GGA-PBEsol gives Y2CuAl3 (space group No. 8) a Debye characteristic temperature from elastic data of 421.0 K. PET-OMat-S (machine-learned potential) gives ScCu2AlGa2 (space group No. 66) a Debye characteristic temperature from elastic data of 404.0 K. r²SCAN predicts that SrScAu2Zn2 (space group No. 12) has a Debye characteristic temperature from elastic data of 179.1 K. GGA-PBEsol predicts that Ba6NO3F2 (space group No. 12) has a Debye characteristic temperature from elastic data of 273.1 K.